Calculated properties

When the bound vacancy–helium pair in Mo (Im-3m, no. 229) is calculated with PBEsol on rescaled r2SCAN geometries (remark: not checked against measurements), the log10 of the vacancies per host atom needed to trap half of the He (100 °C) is -47.6, the log10 of the vacancies per host atom needed to trap half of the He (400 °C) is -26.1 and the log10 of the vacancies per host atom needed to trap half of the He (800 °C) is -16.2. We ran RPBE on the fcc Cu Σ33(714)/[11-2] symmetric tilt boundary (remark: the same calculation in r2SCAN missed its lab check) and found that its grain boundary energy is 0.732 J/m². We ran harmonic transition-state theory on RPBE//rev-vdW-DF2 on the reaction Ti(CH3CH(CH3)O)4* → Ti(CH3CH(CH3)O)3(CH3C(CH3)O)* + H* on Si-terminated C49-TiSi2(021) (axes a < c < b) (remark: the reactant is unbound in this method, so this means little) and found that its log10 of the forward rate constant in s⁻¹ (200 °C) is -1.8, its log10 of the forward rate constant in s⁻¹ (300 °C) is 0.8 and its log10 of the forward rate constant in s⁻¹ (400 °C) is 2.6. We ran RPBE + transition-state theory with r2SCAN vibrations on a missing copper atom on the C2/m CuAl(100) surface terminated by both aluminum and copper (ideal cleavage, energetically preferred termination, indexed in the cell with β = 125°) (remark: the same calculation in r2SCAN missed its lab check on pure metals' adatoms; a lower path may exist; this ideal face wouldn't be stable in equilibrium) and found that its log10 of the defect's own diffusion coefficient in cm²/s at 300 °C (across [0-10]) is -12.9. When gaseous TaH(NMe2)4 is calculated with PBE0-D3(BJ), the Ta-H distance (centre to ligand) is 1.773 Å, the shortest Ta-N distance (centre to ligand) is 1.985 Å, the longest Ta-N distance (centre to ligand) is 2.020 Å, the intrinsic atomic orbital charge on the central Ta is 1.40 e and the Bader charge on the central Ta is 2.56 e. We ran r2SCAN+rVV10 on the band of the bend of OH bonded to Si (the higher in wavenumber of 2 such; one mode per cell) at the reacting site before the step O-H* + O-SiH3* → (O)2SiH2* + H2 (earlier: SiH3(NiPr2) binds at O-H and loses NiPr2 as HNiPr2) on amorphous SiO2 with a surface OH density of 4.1 nm⁻² (A_cell = 1.5 nm²) (remark: one small patch, and a learned potential made the glass) and found that its share of the named motion in the band is 69 %. We ran rev-vdW-DF2//r2SCAN+rVV10 on the reaction Ru(dmbd)(CO)3 → Ru(dmbd)(CO)2* + CO (Ru(dmbd)(CO)3 = tricarbonyl(2,3-dimethylbutadiene)ruthenium) on Cl-passivated Si(100)-2×1 with each dimer atom bonded to one Cl (slab cell with a surface area of 1.18 nm²) (remark: not checked against measurements) and found that its reaction energy (from the separated reactants to the adsorbed products) is 1.16 eV, its reaction energy (from the separated reactants to the separated products) is 1.32 eV and its desorption energy of the gaseous product is 0.16 eV. When the reaction [C2H6N]* + Hf(NEtMe)4 → NEtMe* + [C2H6N]Hf(NEtMe)3 (Hf(NEtMe)4 = tetrakis(ethylmethylamido)hafnium) at a full inhibitor layer of bis(dimethylamino)dimethylsilane (bound by SiMe2(NMe2)2 → SiC4H12N* + C2H6N*; 1.3 per nm²) on bare W(110) (1.48 nm² cell) is calculated with rev-vdW-DF2//r2SCAN+rVV10 (remark: not checked against measurements; from a constrained structure, not a true saddle), the transition-state energy (relative to the separated reactants) is 2.72 eV and the activation barrier (from the adsorbed state) is 3.45 eV. We ran RPBE ΔSCF on r2SCAN+rVV10 geometries on a Mo atom (bonded to 6 F, and to Ti of the surface) of intact adsorbed MoF6 on TiN(111), with a full layer of O in the places of the next N, and H on one O in three (coverage 1.08 per nm²) (remark: its lab check passed, but had no case like this; an idealized termination; may be in another magnetic state; its calibration, in a metal, may not carry over; a bond of the surface opens; less sure for a transition metal in a compound) and found that its core-level Mo 3d5/2 binding energy (from the Fermi level, calibrated to one measured line) is 229.51 eV. We ran r2SCAN+rVV10 on one Li atom on free-standing graphene with a six-atom hole (one ring) whose 6 rim atoms each carry one H (where it lands, in a periodic sheet of 72 atoms) and found that its work function (on the atom's side) is 3.14 eV. When L12 NbRu3 (Pm-3m) (r2SCAN structure) is calculated with HSE06 + Boltzmann transport with a constant relaxation time (remark: the same calculation in r2SCAN missed its lab check on Hall coefficients for a constant mean free path), the ordinary weak-field Hall coefficient at 295 K (negative if electron-like) is 1.26 ×10⁻¹⁰ m³/C. When an H atom (neighbours Ga at 1.58 Å (which has 3 O); nearest O at 2.71 and 2.82 Å) at an O vacancy holding two H (charge +1; as one H on metal and a hydroxyl; the missing O was bonded to 2 In and 1 Ga; nearest metals Ga at 1.9 Å, In at 2.4 Å, In at 2.5 Å, Zn at 3.2 Å and Zn at 3.7 Å) in amorphous multicomponent oxide with In, Ga and Zn cations in a mole ratio of 5:1:6 is calculated with r2SCAN (remark: a learned potential made the glass; this form is never the stable one in HSE06), the net s spin on the atom (in its PAW sphere) is 0.009 electrons. When the gas-phase dissociative ionization e⁻ + GaMe2(iPr) → GaMe(iPr)⁺ + CH3 + 2 e⁻ is calculated with ωB97M-V//ωB97X-D3(BJ) (remark: not checked against measurements), the thermochemical threshold energy at 0 K is 8.97 eV. We ran r2SCAN on the Mo(Ga) defect in beta-Ga2O3 (C2/m, no. 12) (charge state +3, at the Ga site coordinated by 4 O at 1.84–1.87 Å) (remark: such values missed their lab check, which had only other elements) and found that its initial-state Ga 2p binding-energy shift from the perfect crystal (mean over 2 atoms 3.2 Å from the defect's centre) is 1.37 eV, its initial-state Ga 2p binding-energy shift from the perfect crystal (mean over 2 atoms 3.4 Å from the defect's centre) is 1.15 eV, its initial-state Ga 2p binding-energy shift from the perfect crystal (one atom 3.5 Å from the defect's centre) is 1.22 eV and its initial-state Ga 2p binding-energy shift from the perfect crystal (one atom 3.6 Å from the defect's centre) is 1.15 eV. When O-vacancy defect in a-In-Ga-Zn-O of metal composition In:Ga:Zn = 1:3:6 (atomic) (model 7 (154 atoms/cell)) is calculated with r2SCAN + transition-state theory (remark: a learned potential made the glass; not checked against measurements), the log10 of the defect's diffusivity in cm²/s (charge +2, at 100 °C) is -27.5, the log10 of the defect's diffusivity in cm²/s (charge +2, at 200 °C) is -22.2, the log10 of the defect's diffusivity in cm²/s (charge +2, at 300 °C) is -18.7 and the log10 of the defect's diffusivity in cm²/s (charge +2, at 400 °C) is -16.2. We ran LAK on Re2P (Pnma) (r2SCAN structure, axes b < a < c) and found that its ballistic conductance per area (across the (001) plane) is 0.593 ×10¹⁵ S/m², its ballistic conductance per area (across the (100) plane) is 0.481 ×10¹⁵ S/m², its ballistic conductance per area (across the (010) plane) is 0.577 ×10¹⁵ S/m², its ballistic conductance per area (across the (110) plane) is 0.544 ×10¹⁵ S/m², its ballistic conductance per area (across the (101) plane) is 0.523 ×10¹⁵ S/m² and its ballistic conductance per area (across the (011) plane) is 0.592 ×10¹⁵ S/m². When the removal of one surface atom as HfF4(g) on hydroxyl-terminated monoclinic HfO2(001) with 7.6 bridging OH/nm², loaded with 3.8 HF/nm² (A = 1.05 nm² per surface cell) is calculated with RPBE//r2SCAN+rVV10 (remark: not checked against measurements; an upper bound), the removal energy (at the easiest site found, with any ligands taken from the surface) is 3.05 eV. We ran r2SCAN on wurtzite AlN alloyed with Lu at 8.33% of the cation sites ((0001) layer biaxially strained by -2%, one Al44Lu4N48 quasirandom cell, no configurational averaging) (remark: not checked against measurements) and found that its longitudinal sound speed along c at open circuit is 9.75 km/s. We ran rev-vdW-DF2 on the reaction Rh(cod)(Cp)* → Rh(cyclo[CH2CH2CHCHCH2CHCHCH])(Cp)* + H* on Rh(111) precovered with 5.7 NH per nm² (1.57 nm² cell, cod: 1,5-cyclooctadiene) (remark: this method missed its lab check on clean surfaces' barriers) and found that its activation barrier from the adsorbed reactant is 1.35 eV and its energy of the transition state relative to the gas-phase reactant is 0.31 eV. When an O atom (in AlClHO; bonded to H and Al, and to Zn of the surface) of the adsorbed product of the step O-AlCl2* + H2O → O-AlCl(OH)* + HCl (earlier: AlCl3 monomer binds at O-H and loses Cl as HCl) on a-InGaZnO4 (6.9 OH/nm²) (adsorbed at a surface density of 0.86 × 10¹⁴ per cm²) is calculated with PBEsol ΔSCF on r2SCAN+rVV10 geometries (remark: its lab check passed, but had no case like this; one small patch, and a learned potential made the glass; the surface is metastable, as it has a lower form; the product may have lower forms), the core-level O 1s binding energy (from the vacuum level of the adsorbate-free surface, calibrated to one measured line) is 536.62 eV and the core-level O 1s binding-energy shift (relative to the substrate's own line) is 1.97 eV. We ran r2SCAN + T-matrix and Boltzmann transport on the C(Zn) defect in wurtzite ZnO (charge state +2, off-center C, free-carrier scattering neglected, defect concentration 1×10²⁰ cm⁻³) (remark: this method missed its lab check on dopants that give free carriers; the defect's scattering is probably a little low; the longest shear waves are probably too slow; rough, as an atom is too loosely held to be harmonic) and found that its mean phonon-defect scattering rate (0.5 THz) is 0.47 ns⁻¹ and its mean phonon-defect scattering rate (1 THz) is 16 ns⁻¹. We ran B2GP-PLYP-D3(BJ)//ωB97X-D3(BJ) on gaseous SeOCl (name: chlorooxoselenium) (remark: not checked against measurements; a ground state's spin is unsure) and found that its anion vertical detachment energy is 4.34 eV. When a surface Al atom (bonded to 5 O, and to F of the adsorbate; 3.5 Å below the adsorbate-free surface's top heavy atom) beside intact adsorbed ClF3 on a-Al2O3 (7.2 OH/nm²) (adsorbed at a surface density of 0.90 × 10¹⁴ per cm²) is calculated with r2SCAN ΔSCF on r2SCAN+rVV10 geometries (remark: its lab check passed, but had no case like this; one small patch, and a learned potential made the glass; the surface is metastable, as it has a lower form; its calibration, in a metal, may not carry over; at best metastable, as a reacted form is lower), the core-level Al 2p3/2 binding energy (from the vacuum level of the adsorbate-free surface, calibrated to one measured line) is 79.30 eV. We ran PBE0-D3(BJ)//ωB97X-D3(BJ) on the gas-phase dissociative electron attachment e⁻ + Ti(SiMe3)Cl3 → Ti(SiMe3)Cl2 + Cl⁻ (remark: not checked against measurements) and found that its thermochemical threshold energy at 0 K is 0.92 eV. We ran rev-vdW-DF2 on MoH2Cp2 adsorbed on Si-terminated Mo3Si(110) (remark: this method missed its lab check on binding energies) and found that its harmonic free energy of adsorption at 10 Pa (200 °C) is -0.12 eV, its harmonic free energy of adsorption at 10 Pa (300 °C) is 0.17 eV and its harmonic free energy of adsorption at 10 Pa (400 °C) is 0.45 eV. We ran r2SCAN on an O atom (bonded to 1 Ga and 2 Zn; to 1 In, 1 Ga and 2 Zn without the defect; 1.77 Å from the defect) at interstitial H (charge +1; as a hydroxyl; nearest metals Zn at 2.3 Å, Zn at 2.3 Å, In at 2.6 Å, Ga at 2.8 Å and In at 3.0 Å) in amorphous multicomponent oxide with In, Ga and Zn cations in a mole ratio of 2:1:1 (remark: such values missed their lab check; a learned potential made the glass) and found that its quadrupole coupling C_Q of ¹⁷O is 4.14 MHz and its field-gradient asymmetry η is 0.67. We ran r2SCAN+rVV10//rev-vdW-DF2 on the Mo/N-terminated (001) surface of β-phase Mo2N with a layer of adsorbed O atoms (lateral cell area: 1.08 nm²) (remark: not checked against measurements; the surface itself rearranges) and found that its mean formation energy per adsorbate (13.0 per nm², against O2(g)) is -3.01 eV. When the gas-phase reaction SiH2(SMe2) → SiH2 + Me2S is calculated with a collision-limit estimate on PBE0-D3(BJ) (remark: not checked against measurements), the log10 of an upper bound on the high-pressure rate constant in s⁻¹ (200 °C) is 2.7, the log10 of an upper bound on the high-pressure rate constant in s⁻¹ (300 °C) is 5.2 and the log10 of an upper bound on the high-pressure rate constant in s⁻¹ (400 °C) is 6.9. We ran HSE06-D3(BJ)//r2SCAN+rVV10 on the reaction H* + H* → H2(g) (recombinative desorption; both atoms leave one Ge atom) with both atoms from the first of two neighbouring top atoms that aren't dimerised (GeH-H and GeH-H) on H-terminated Ge(001)-(2×1) under −3.0% in-plane strain (lateral cell area of 2.41 nm²) (remark: not checked against measurements; includes a rearrangement after desorption) and found that its desorption energy of the gaseous product is -0.13 eV. When Pca2_1 ZrO2:Sn with 3.12% Sn on the cation sublattice and 3.12% uncompensated O vacancies on the O sublattice (fully relaxed Zr31SnO62 supercell, one special quasi-random structure) is calculated with r2SCAN+rVV10 (remark: not checked against measurements), the lattice constant a is 5.281 Å, the lattice constant b is 5.055 Å and the lattice constant c is 5.090 Å. When the reaction Ge (adatom) + Si (top layer) → Ge (top layer) + Si (adatom) (an adatom's exchange into the top layer) on clean Si(001)-2×1, strained by −1.5% in its plane (2.29 nm² cell) is calculated with transition-state theory on HSE06-D3(BJ)//r2SCAN+rVV10 (remark: not checked against measurements; a bare dimer is flat rather than buckled in some state; a spin crossing wasn't calculated; its electronic state is in doubt), the log10 of the rate constant of crossing the barrier in s⁻¹ (400 °C) is 2.7, the log10 of the rate constant of crossing the barrier in s⁻¹ (600 °C) is 5.1, the log10 of the rate constant of crossing the barrier in s⁻¹ (800 °C) is 6.6 and the log10 of the rate constant of crossing the barrier in s⁻¹ (1000 °C) is 7.6. We ran r2SCAN on H_i in a-In-Ga-Zn-O (In:Ga:Zn = 2:3:1) (charge state q = +1, hydroxyl with r(O–Ga) = 2.19 Å, r(O–In) = 2.30, 2.33 Å and r(H···O) = 1.94 Å to the next O) (remark: a learned potential made the glass; this method's wavenumbers just missed their lab check) and found that its harmonic O-H stretch wavenumber is 3388 cm-1, its O-H bond length is 0.984 Å and its Bader charge of H is 0.60 e.